Simulation summary

## calcium oxalate in Pmna, #53
DFT (r2SCAN) results
shear elastic modulus: 12 GPa
Young's modulus (Y): 34 GPa

## intermetallic Ta₂Nb₂Ni₂Pt₃ in Cmmm, #65
DFT (r2SCAN) results
shear elastic modulus: 105 GPa
Young's modulus (Y): 275 GPa

## intermetallic RbW₁₈Mo₈Bi₄ in P4/mmm, #123
DFT (r2SCAN) results
shear elastic modulus: 59 GPa
Young's modulus (Y): 151 GPa

## Cs₂NiAlMo₄O₁₆ in P1̄, #2
r2SCAN+U results
shear elastic modulus: 18 GPa
Young's modulus (Y): 39 GPa

## Ti₃W₂C₄N in Pmma, #51
DFT (r2SCAN) results
shear elastic modulus: 229 GPa
Young's modulus (Y): 556 GPa

## cesium lanthanum telluride CsLa₃Te₄ in R3̄m, #166
r2SCAN+rVV10 results
shear elastic modulus: 19 GPa
Young's modulus (Y): 49 GPa

## lanthanum yttrium ruthenium silicide LaYRu₄Si₄ in P4/mmm, #123
DFT (r2SCAN) results
shear elastic modulus: 83 GPa
Young's modulus (Y): 208 GPa

## orthorhombic zinc germanium nitride
r2SCAN+rVV10 results
shear elastic modulus: 103 GPa
Young's modulus (Y): 262 GPa

## HgBeS2 in I-42d
r2SCAN+rVV10 results
shear elastic modulus: 34 GPa
Young's modulus (Y): 90 GPa

## cubic perovskite SrNbO3 in Pm-3m
r2SCAN+rVV10 results
shear elastic modulus: 92 GPa
Young's modulus (Y): 238 GPa

## NaAc₂SbO₆ in P2₁/c, #14
DFT (r2SCAN) results
shear elastic modulus: 53 GPa
Young's modulus (Y): 135 GPa

## K₂CuSiO₄ in Pca2₁, #29
DFT (r2SCAN) results
shear elastic modulus: 31 GPa
Young's modulus (Y): 80 GPa

## NbSiAs in P4/nmm, #129
DFT (r2SCAN) results
shear elastic modulus: 103 GPa
Young's modulus (Y): 255 GPa

## TcTe7S4O27F in P1
r2SCAN+rVV10 results
shear elastic modulus: 19 GPa
Young's modulus (Y): 47 GPa

## SrCaBi2 in P-6m2
r2SCAN+rVV10 results
shear elastic modulus: 18 GPa
Young's modulus (Y): 47 GPa

## GdAg7Mn7InF48 in P1
r2SCAN+U results
shear elastic modulus: 14 GPa
Young's modulus (Y): 37 GPa

## intermetallic Mg₅RhPd₅Pb in Pmmm, #47
DFT (r2SCAN) results
shear elastic modulus: 26 GPa
Young's modulus (Y): 72 GPa

## manganese iron arsenide Mn₅Fe₃As₄ in P4̄2m, #111
DFT (r2SCAN) results
shear elastic modulus: 52 GPa
Young's modulus (Y): 132 GPa

## calcium lanthanum germanide Ca₃La₂Ge₅ in Cmcm, #63
DFT (r2SCAN) results
shear elastic modulus: 39 GPa
Young's modulus (Y): 95 GPa

## Ti4SiN2 in Cmcm
DFT (r2SCAN) results
shear elastic modulus: 118 GPa
Young's modulus (Y): 298 GPa

## BeZn₂Si₃As₆ in Pna2₁, #33
DFT (r2SCAN) results
shear elastic modulus: 52 GPa
Young's modulus (Y): 128 GPa

## intermetallic CaNi₃Al₂ in P4/nmm, #129
DFT (r2SCAN) results
shear elastic modulus: 27 GPa
Young's modulus (Y): 69 GPa

## AgCd₃Pd(PO₄)₃ in C2/c, #15
r2SCAN+rVV10 results
shear elastic modulus: 32 GPa
Young's modulus (Y): 86 GPa

## potassium vanadium nitride KVN₂ in C2/c, #15
DFT (r2SCAN) results
shear elastic modulus: 17 GPa
Young's modulus (Y): 44 GPa